Task: estimate the DFT-HSE06 result for tetragonal Ga3CdCa [I-4m2].
Answer: B0 54 GPa

Q: What does DFT-r2SCAN give for rhombohedral MoMgBr6 [R-3]?
A: The B0 is 28 GPa.

Q: What does DFT-PBEsol give for Sc3As2S [P-3m1]?
A: The B0 is 96 GPa.

Task: estimate the DFT-PBEsol result for hexagonal Ag2Ti [P6/mmm].
Answer: B0 130 GPa